First-principles data

compound & space group & case & functional & κ-weighted median phonon group velocity for transport along the most conductive direction [km/s] & median lifetime of heat-carrying phonons along the direction of highest thermal conductivity [ps] \\
\hline
NiPt2Se6 & C2/m & at 600 K & r2SCAN+rVV10 & 2.1 & 18 \\